According to r2SCAN+rVV10, initially clean Si(111)-(2×2) adatom–rest-atom surface after adsorption of 3.9 Br atoms per nm² (1.53 nm² surface cell) (remark: this method missed its lab check on level shifts) has an energy of the highest occupied electronic state in the slab's upper half, with the vacuum level at zero of -5.58 eV and a CBM of the slab's upper half vs. vacuum of -4.66 eV.